DFT results

Calculations on C2Fe3Ni3Zn2 (#69) with r²SCAN yield a magnetic moment of 0.70 μ_B/atom.
With GGA-PBEsol, we obtain for FeNSr (#129) a magnetic moment of 1.00 μ_B/atom.
With LDA (VWN), we obtain for VCo3Al2 (P4/mmm) (+2.4% uniaxial strain along [001]) a magnetic moment of 0.00 μ_B/atom.
Calculations on GaMnRu2 (#166) with N12 yield a magnetic moment of 0.00 μ_B/atom.
Calculations on barium hexafluoroiridate(IV) (BaIrF6) (#166) with AM05 yield a magnetic moment of 0.12 μ_B/atom.
Calculations on NbCo2 (Immm) with GGA-PBEsol yield a magnetic moment of 0.51 μ_B/atom.
Calculations on Ta4Nb4CoRu (Cmmm) with r²SCAN yield a magnetic moment of 0.11 μ_B/atom.
With LDA, we obtain for As4GaInV2 (#38) a magnetic moment of 0.49 μ_B/atom.